DFT results

HISS gives a Ge dangling bond (backed by two Si and one Ge) with N in place of the Ge near the interface of SiO2 on relaxed Si0.75Ge0.25(001) (depth in Si₀.₇₅Ge₀.₂₅ = 0.9 Å, relative to interface 1) (remark: one site in one model; not checked against measurements) a passivation reaction energy (negative if exothermic) exchanging atoms with N2 molecules and Ge (Fermi level at mid-gap of Si0.75Ge0.25) of -0.59 eV.